{"compound": "monoclinic Sn4SSe4Te3", "space_group": "Pm, no. 6", "method": "DFT-LDA", "calculated electronic band gap [eV]": 0.00}
{"compound": "delta-ZrH2", "space_group": "Fm-3m, no. 225", "method": "DFT-LDA", "near-Fermi-level density of states (DOS, window half-width ≈ 0.2 eV) [states/eV per atom]": 0.473, "mean carrier speed at the Fermi energy [10⁵ m/s]": 2.552}